| Crystal | Space group | Method | Result |
|---|---|---|---|
| Nb3O5 | Cc | r2SCAN | minimum Nb–O interatomic distance 2.00 Å |
| GaHfSbO6 | P42nm | r2SCAN | minimum Sb–O interatomic distance 1.98 Å; minimum Ga–O interatomic distance 1.99 Å; minimum Hf–O interatomic distance 2.06 Å |
| kieserite-type CoSO4·H2O | - | r2SCAN+U | minimum H–O interatomic distance 0.99 Å; minimum S–O interatomic distance 1.47 Å; minimum Co–O interatomic distance 2.06 Å |
| Fe4Cu3GdO12 | Im-3 | r2SCAN+U | minimum Cu–O interatomic distance 1.86 Å; minimum Fe–O interatomic distance 2.00 Å; minimum Gd–O interatomic distance 2.59 Å |
| CaMgPO4F | C2/c | r2SCAN | minimum P–O interatomic distance 1.55 Å; minimum Mg–F interatomic distance 1.88 Å; minimum Ca–F interatomic distance 2.21 Å |
| PrKSiS4 | P21 | r2SCAN+rVV10 | minimum Si–S interatomic distance 2.09 Å; minimum Pr–S interatomic distance 2.87 Å; minimum K–S interatomic distance 3.22 Å |
| Ir3Ca2O8 | R-3m | r2SCAN | minimum Ir–O interatomic distance 2.00 Å; minimum Ca–O interatomic distance 2.31 Å |
| NbCaO4 | P-1 | r2SCAN | d_NN(O–O) 1.43 Å; minimum Nb–O interatomic distance 1.81 Å; minimum Ca–O interatomic distance 2.32 Å |
| BeBr2 | Ibam | r2SCAN+rVV10 | minimum Be–Br interatomic distance 2.19 Å |
| Ca2Ge7O16 | P-4b2 | r2SCAN | minimum Ge–O interatomic distance 1.75 Å; minimum Ca–O interatomic distance 2.29 Å |
| BaCa2In6O12 | P-6 | r2SCAN | minimum In–O interatomic distance 2.13 Å; minimum Ca–O interatomic distance 2.38 Å; minimum Ba–O interatomic distance 2.70 Å |
| Ag7Pt | Fm-3m | r2SCAN | d_NN(Ag–Ag) 2.88 Å; minimum Pt–Ag interatomic distance 2.88 Å |
| CdAg2SiTe3Se | Cm | r2SCAN+rVV10 | minimum Si–Se interatomic distance 2.30 Å; minimum Si–Te interatomic distance 2.52 Å; minimum Ag–Se interatomic distance 2.62 Å; minimum Cd–Se interatomic distance 2.74 Å |
| CoCaF6 | R-3 | r2SCAN+U | minimum Co–F interatomic distance 1.78 Å; minimum Ca–F interatomic distance 2.28 Å |
| marcasite NaO2 | - | r2SCAN | d_NN(O–O) 1.33 Å; minimum Na–O interatomic distance 2.36 Å |
| BaPtO3 | P63mc | r2SCAN | minimum Pt–O interatomic distance 2.03 Å; minimum Ba–O interatomic distance 2.76 Å |
| AlCa2F7 | Pnma | r2SCAN | minimum Al–F interatomic distance 1.78 Å; minimum Ca–F interatomic distance 2.24 Å |
| Au2SrS2 | I41/amd | r2SCAN+rVV10 | minimum Au–S interatomic distance 2.32 Å; minimum Sr–S interatomic distance 2.99 Å |
| UNa4O5 | I4/m | r2SCAN | minimum U–O interatomic distance 2.02 Å; minimum Na–O interatomic distance 2.33 Å |
| Ru4Sr4O11 | P1 | r2SCAN | minimum Ru–O interatomic distance 1.95 Å; minimum Sr–O interatomic distance 2.48 Å |
| ZnSmCsTe3 | Cmcm | r2SCAN+rVV10 | minimum Zn–Te interatomic distance 2.64 Å; minimum Sm–Te interatomic distance 3.10 Å; minimum Cs–Te interatomic distance 3.80 Å |
| Bi2TeS5 | Cmcm | r2SCAN+rVV10 | minimum Te–S interatomic distance 2.35 Å; minimum Bi–S interatomic distance 2.59 Å |
| Sc2Pt2O7 | Fd-3m | r2SCAN | minimum Pt–O interatomic distance 2.00 Å; minimum Sc–O interatomic distance 2.13 Å |
| FeLi3N2 | Ibam | r2SCAN | minimum Fe–N interatomic distance 1.95 Å; minimum Li–N interatomic distance 2.09 Å |